Calculated properties

hexagonal As1 Cu1 Sr1(112̄0) (P6₃/mmc), slab thickness = 4.2 Å
functional: r2SCAN
electron affinity (EA): 2.5 eV